We ran RPA+rSE@PBEsol//r²SCAN+rVV10 on CO on the hydroxylated (001) facet of anatase-phase TiO2 carrying 4.7 terminal OH groups per nm² (adsorbed as the whole molecule, 0.78 per square nanometre) (remark: not checked against measurements; the real surface's reconstruction is left out) and found that its adsorption energy (negative if bound) is -0.26 eV.